Task: estimate the rev-vdW-DF2 result for Tl2SrO2 (P6_3mc).
Answer: calculated band-gap energy 1.64 eV

Q: What does HSE give for Ba3Si2O7 (C2/c)?
A: The calculated band-gap energy is 5.88 eV.

Task: estimate the r2SCAN+rVV10 result for Ir2Si3Se3 (R-3).
Answer: calculated band-gap energy 1.22 eV

Task: estimate the r2SCAN+rVV10 result for SrScZn3 (R-3m).
Answer: calculated band-gap energy 0.00 eV

Task: estimate the HSE result for K2PdAs2 (Cmcm).
Answer: calculated band-gap energy 1.53 eV

Task: estimate the HSE result for SiOS3 (P3_1).
Answer: calculated band-gap energy 3.64 eV

Q: What does HSE give for LiCu4Cd10Ga5S20 (P2)?
A: The calculated band-gap energy is 1.46 eV.

Q: What does r²SCAN give for Hf12O23 (P1)?
A: The calculated band-gap energy is 1.89 eV.